Crystal  Space group  Case  Functional  Result
GaNiPdSc  F-43m  -  r²SCAN+rVV10  DOS within ~0.4 eV of E_F 0.560 states/eV per atom
NiBa2O4 (001) surface  I4/mmm  19.3 Å thick layer  DFT-HSE06  work function 3.89 eV